Computed values

Compound & System & Functional & Remark & Sc–Si stretching force constant for the 2 nearest Si atoms among the neighbors of Sc and of its initial site [eV/Å²] & Sc–C stretching force constant for the 4 nearest C atoms among the neighbors of Sc and of its initial site [eV/Å²] & Longitudinal spring constant between scandium and its 3rd through 4th nearest silicon atoms among the neighbors of its relaxed and initial positions [eV/Å²] \\
\hline
zinc-blende SiC & scandium substituting for carbon (Sc$_{C}$), charge +3, Sc relaxed off the site, like an interstitial beside a vacancy & r²SCAN & rough, as an atom is too loosely held to be harmonic & 14.7 & 2.0 & 4.7 \\